Calculated properties

L12 NbRh3, Nb 3d core-level photoemission, reference: niobium, in space group 229 by DFT (r2SCAN) → binding energy E_B (E_F = 0) 203.94 eV, core-level shift (CLS) 1.64 eV, core-level shift excluding final-state screening 1.57 eV, final-state contribution to the core-level shift 0.08 eV
calcium pyroselenite (CaSe2O5) [No. 60] by DFT (r2SCAN) (remark: without LO-TO splitting) → highest Γ-point phonon frequency 913 cm⁻¹
double perovskite Sr2InNbO6 [No. 14], evaluated at temperature T = 300 K by DFT (r2SCAN) → lattice thermal conductivity κ_L 3.6 W/m-K, phonon thermal conductivity of the isotopically pure crystal 3.6 W/m-K, κ_L at 100 nm grain size 2.8 W/m-K, thermal diffusivity α (lattice only) 1.4 mm²/s, volumetric heat capacity at constant volume 2.51 MJ/(m³ K), C_v-weighted anharmonic phonon linewidth as % of frequency 3.1
Al1 F6 In3 [No. 69], holes by HSE06 with spin–orbit coupling → Seebeck coefficient at 300 K and a carrier concentration of 1e+18 cm⁻³ 548 μV K⁻¹, Seebeck coefficient at 300 K and a carrier concentration of 1e+19 cm⁻³ 351 μV K⁻¹, Seebeck coefficient at 300 K and a carrier concentration of 1e+20 cm⁻³ 164 μV K⁻¹, Seebeck coefficient at 300 K and a carrier concentration of 1e+21 cm⁻³ 32 μV K⁻¹
Bi2 Se4 Sr1 [No. 166] by r2SCAN+rVV10 → specific isochoric heat capacity c_v at T = 298 K 0.207 J/(g K)
Ti3GaC2 MAX phase by HSE06 with spin–orbit coupling → undoped thermopower at 300 K with ∇T along a 8 μV K⁻¹, undoped thermopower at 600 K with ∇T along a 16 μV K⁻¹, undoped thermopower at 900 K with ∇T along a 21 μV K⁻¹
NdAl3(BO3)4 [R32], at 600 K by DFT (r2SCAN) → lattice thermal conductivity along the a axis within a single 100 nm grain 4.7 W/m-K, intragranular κ_lat along the b axis (grain size 100 nm) 4.7 W/m-K, c-axis κ_ph within one 100 nm crystallite 4.1 W/m-K
F5 Sr2 [No. 72] by DFT (r2SCAN) (remark: has imaginary modes; may be too low, without LO-TO splitting) → max. phonon frequency 352 cm⁻¹